DFT results

Calculations on the reaction C3H7O* + H2 → iPrOH + H* at a full inhibitor layer of isopropanol (bound by iPrOH + OH* → C3H7O* + H2O; 3.6 per nm²) on amorphous Al2O3 surface with an OH density of 7.2 nm⁻² (1.11 nm² of surface per supercell) with HSE06-D3(BJ)//r²SCAN+rVV10 (remark: r2SCAN+rVV10 missed its lab check on layers' densities and losses; one patch of a glass that a learned potential made; the slab has a lower form) yield an Ea from the adsorbed state of 1.58 eV, an ETS relative to the separated reactants of 1.47 eV, an energy of the adsorbed products relative to the separated reactants of 1.37 eV, an energy of the separated products relative to the separated reactants of 2.30 eV and a reaction energy for desorption of the gaseous product of 0.93 eV.